HSE06 gives PtICl in #7 a computed band gap of 1.86 eV.
r²SCAN+rVV10 predicts that wurtz-stannite Li$_{2}$CdSnS$_{4}$ has a ρ of 3.45 g cm⁻³, a formation energy ΔE$_{cp}$ relative to the most competing phases of -12 meV atom⁻¹ and a crystal binding energy relative to isolated atoms of 3.55 eV/atom.